{"formula": "rhombohedral PuO", "sg": "R-3m, No. 166", "case": "neutral vacant oxygen site, supercell of 28 atoms", "xc": "HSE06 hybrid DFT", "net spin magnetic moment per cell [μB]": 0.001, "max. atomic spin moment m_s [μB]": 4.495}
{"formula": "monoclinic Ba₆Se₅", "sg": "C2/m, No. 12", "xc": "PET-OMAD-S (machine-learned potential)", "polycrystalline shear modulus in the Voigt-Reuss-Hill approximation [GPa]": 17.71, "Young's modulus (Voigt–Reuss–Hill average) [GPa]": 44.34, "maximum phonon frequency at Γ (simulation cell) [cm-1]": 127.5, "Hill-averaged Poisson ratio": 0.251, "polycrystalline longitudinal sound velocity [km s⁻¹]": 3.315, "speed of sound (shear waves, polycrystal) [km s⁻¹]": 1.910}
{"formula": "rhombohedral Sc₄RhPt₂Pd", "sg": "R-3m, No. 166", "case": "neutral antisite scandium on the palladium sublattice, 32-atom supercell, referenced to the pure elements", "xc": "r2SCAN meta-GGA", "formation enthalpy [eV]": 2.4}
{"formula": "Ba3HfFe2O9", "sg": "P-3m1", "xc": "r2SCAN meta-GGA", "max. atomic spin moment m_s [μB]": 3.468}
{"formula": "monoclinic HfZr₂Cr₂N₅", "sg": "C2/m, No. 12", "case": "neutral vacant zirconium site, supercell of 30 atoms", "xc": "r2SCAN meta-GGA", "density of states N(E) averaged over approximately E_F ± 0.4 eV [states/eV per atom]": 0.226, "spin polarization around the Fermi energy [%]": 5.54, "net spin magnetic moment per cell [μB]": 16.54, "max. atomic spin moment m_s [μB]": 2.748}
{"formula": "monoclinic ZnAl₃(010) surface", "sg": "C2/m, No. 12", "case": "5.6 Å thick layer", "xc": "vdW-DF3-opt1", "density of states N(E) averaged over approximately E_F ± 0.2 eV [states/eV per atom]": 0.464}
{"formula": "TaSi", "sg": "P213", "case": "(001) surface, 7.5 Å film", "xc": "LDA (VWN)", "remark": "doubtful: it includes the strain energy of another functional's geometry", "surface energy [J/m^2]": 2.5}
{"formula": "tetragonal Ag₁₂Ga₃Sn", "sg": "P4/mmm, No. 123", "xc": "MS0", "remark": "doubtful: the k-mesh, or the interpolation on it, may be too coarse", "density of states N(E) averaged over approximately E_F ± 0.4 eV [states/eV per atom]": 0.334}
{"formula": "Pd₂AuBi", "case": "slab cut parallel to the (110) plane, t ≈ 9 Å, outermost Au atoms replaced with Ag", "xc": "HSE06 hybrid DFT", "work function [eV]": 4.5}
{"formula": "rhombohedral CsLi₂BiBr₆", "sg": "R-3, No. 148", "xc": "HSE06 hybrid DFT", "calculated minimum direct energy gap [eV]": 4.277, "harmonic mean of the directional hole effective masses [m0]": 2.498}
{"formula": "21R-SiC", "sg": "R3m", "case": "Na substituting for Si (site 6 of 7), 14.3% Na", "xc": "mTASK", "remark": "doubtful: the cells may differ in a second way, such as a distortion that only some of them made, so their differences needn't come from the stated change", "calculated electronic gap between occupied and empty levels [eV]": 0.000}
{"formula": "monoclinic AuPS₂", "sg": "Pm, No. 6", "xc": "rev-vdW-DF2", "remark": "without LO-TO splitting", "ω_max(Γ) [cm-1]": 562}
{"formula": "tetragonal Cs₂TlCl₅", "sg": "I4mm, No. 107", "case": "neutral vacant chlorine site (1-fold site), 32-atom supercell, referenced to the pure elements", "xc": "HSE06 hybrid DFT", "remark": "doubtful: it includes the strain energy of another functional's geometry", "formation enthalpy [eV]": 1.6}
{"formula": "orthorhombic LiCaSb(001) surface", "sg": "Pnma, No. 62", "case": "16.4 Å thick layer", "xc": "HSE12", "calculated minimum direct energy gap [eV]": 1.354}
{"formula": "ScIn3GaN5", "sg": "R3m", "case": "neutral N vacancy (next to 1 Ga and 3 In), 30-atom cell, from the pure elements", "xc": "r2SCAN meta-GGA", "formation enthalpy [eV]": 2.1}
{"formula": "hexagonal CaPt₂In(10-10) surface", "sg": "P6₃/mmc, No. 194", "case": "11.8 Å thick layer", "xc": "r2SCAN meta-GGA", "work function [eV]": 3.7}